| compound | system | functional | remark | E(σ_max) for electron-impact ionization [eV] |
|---|---|---|---|---|
| gaseous c-C4H8 | name: cyclobutane | binary-encounter-Bethe (BEB) theory on G0W0 levels//ωB97X-D3(BJ) | not checked against measurements | 73 |
| gaseous CFCl2Br | name: bromodichlorofluoromethane | binary-encounter-Bethe (BEB) theory on G0W0 levels//ωB97X-D3(BJ) | not checked against measurements | 75 |
| gaseous GaFI | name: fluoroiodogallium | binary-encounter-Bethe (BEB) theory on G0W0 levels//ωB97X-D3(BJ) | not checked against measurements | 69 |
| gaseous AsI | name: arsenic monoiodide | binary-encounter-Bethe (BEB) theory on G0W0 levels//ωB97X-D3(BJ) | not checked against measurements | 51 |
| gaseous SiMeF | name: fluoro(methyl)silicon | binary-encounter-Bethe (BEB) theory on G0W0 levels//ωB97X-D3(BJ) | not checked against measurements | 76 |
| gaseous As(SiH3) | name: (silyl)arsenic | binary-encounter-Bethe (BEB) theory on G0W0 levels//ωB97X-D3(BJ) | not checked against measurements | 54 |
| gaseous Se(NHMe)2 | name: bis(methylamido)selenium | binary-encounter-Bethe (BEB) theory on G0W0 levels//ωB97X-D3(BJ) | not checked against measurements | 70 |
| gaseous Si(OH)3 | name: trihydroxosilicon | binary-encounter-Bethe (BEB) theory on G0W0 levels//ωB97X-D3(BJ) | not checked against measurements | 86 |
| gaseous CHBrI2 | name: bromodiiodomethane | binary-encounter-Bethe (BEB) theory on G0W0 levels//ωB97X-D3(BJ) | not checked against measurements | 57 |
| gaseous CH3Cl | name: chloromethane | binary-encounter-Bethe (BEB) theory on G0W0 levels//ωB97X-D3(BJ) | not checked against measurements | 70 |
| gaseous Si(CH2tBu)Cl3 | name: trichloro(neopentyl)silane | binary-encounter-Bethe (BEB) theory on G0W0 levels//ωB97X-D3(BJ) | not checked against measurements | 70 |
| gaseous BCl3(NMe3) | name: trichloro(trimethylamine)boron | binary-encounter-Bethe (BEB) theory on G0W0 levels//ωB97X-D3(BJ) | not checked against measurements | 71 |
| gaseous SnBr | name: tin monobromide | binary-encounter-Bethe (BEB) theory on G0W0 levels//ωB97X-D3(BJ) | not checked against measurements | 50 |
| gaseous Se(OH)(OtBu) | name: (tert-butoxo)(hydroxo)selenium | binary-encounter-Bethe (BEB) theory on G0W0 levels//ωB97X-D3(BJ) | not checked against measurements | 76 |
| gaseous Ga(SMe)3 | name: tris(methanethiolato)gallium | binary-encounter-Bethe (BEB) theory on G0W0 levels//ωB97X-D3(BJ) | not checked against measurements | 66 |
| gaseous C5F12 | name: perfluoropentane | binary-encounter-Bethe (BEB) theory on G0W0 levels//ωB97X-D3(BJ) | not checked against measurements | 120 |
| gaseous Bi(OH)2 | name: dihydroxobismuth | binary-encounter-Bethe (BEB) theory on G0W0 levels//ωB97X-D3(BJ) | not checked against measurements | 74 |
| gaseous SiMe2(OSiH3) | name: dimethyl(siloxo)silicon | binary-encounter-Bethe (BEB) theory on G0W0 levels//ωB97X-D3(BJ) | not checked against measurements | 70 |
| gaseous SnH3(NEt2) | name: (diethylamido)trihydridotin | binary-encounter-Bethe (BEB) theory on G0W0 levels//ωB97X-D3(BJ) | not checked against measurements | 68 |
| gaseous GaMe3(PMe3) | name: trimethyl(trimethylphosphine)gallium | binary-encounter-Bethe (BEB) theory on G0W0 levels//ωB97X-D3(BJ) | not checked against measurements | 70 |
| gaseous PI3 | name: phosphorus triiodide | binary-encounter-Bethe (BEB) theory on G0W0 levels//ωB97X-D3(BJ) | not checked against measurements | 52 |
| gaseous Sn(vinyl)3 | name: trivinyltin | binary-encounter-Bethe (BEB) theory on G0W0 levels//ωB97X-D3(BJ) | not checked against measurements | 66 |
| gaseous Si(OMe)3(dmae) | name: (2-dimethylaminoethoxy)trimethoxysilane | binary-encounter-Bethe (BEB) theory on G0W0 levels//ωB97X-D3(BJ) | not checked against measurements | 80 |
| gaseous Si2H5 | name: disilanyl radical | binary-encounter-Bethe (BEB) theory on G0W0 levels//ωB97X-D3(BJ) | not checked against measurements | 56 |
| gaseous GaH3(OH2) | name: aquatrihydridogallium | binary-encounter-Bethe (BEB) theory on G0W0 levels//ωB97X-D3(BJ) | not checked against measurements | 77 |
| gaseous SiCl(NMe2)3 | name: chlorotris(dimethylamino)silane | binary-encounter-Bethe (BEB) theory on G0W0 levels//ωB97X-D3(BJ) | not checked against measurements | 72 |
| gaseous AlMe(dmae) | name: (2-dimethylaminoethoxo)(methyl)aluminium | binary-encounter-Bethe (BEB) theory on G0W0 levels//ωB97X-D3(BJ) | not checked against measurements | 72 |
| gaseous BF3(py) | name: trifluoro(pyridine)boron | binary-encounter-Bethe (BEB) theory on G0W0 levels//ωB97X-D3(BJ) | not checked against measurements | 92 |
| gaseous pyridazine | - | binary-encounter-Bethe (BEB) theory on G0W0 levels//ωB97X-D3(BJ) | not checked against measurements | 78 |
| gaseous BMe(NH3) | name: ammine(methyl)boron | binary-encounter-Bethe (BEB) theory on G0W0 levels//ωB97X-D3(BJ) | not checked against measurements | 62 |
| gaseous GaMe(OH)2 | name: dihydroxo(methyl)gallium | binary-encounter-Bethe (BEB) theory on G0W0 levels//ωB97X-D3(BJ) | not checked against measurements | 87 |
| gaseous AlH(NHMe) | name: hydrido(methylamido)aluminium | binary-encounter-Bethe (BEB) theory on G0W0 levels//ωB97X-D3(BJ) | not checked against measurements | 64 |